HSE06 gives EuCuSF in P4/nmm (+2% uniaxial strain along [001]) a net magnetization of 1.75 Bohr magnetons per atom.